Q: What does DFT (LDA) give for a (110)-oriented cubic HfMnIrRh surface [F-43m] (4.4 Å film)?
A: The vacuum work function is 4.16 eV.

Task: estimate the r²SCAN+rVV10 result for a sheet of InCrS3 [Cmc21] (1 layer).
Answer: formation energy per atom -0.86 eV atom⁻¹

Task: estimate the r²SCAN+D3(BJ)-ATM result for a (001)-oriented tetragonal HfTaGe surface [I4/mmm] (14.6 Å film).
Answer: vacuum work function 3.17 eV

Task: estimate the PET-OMat-S (machine-learned potential) result for Y substituting for Ca in Sr2CaAu [Cmcm] (1 in 6).
Answer: energy of substitution 0.50 eV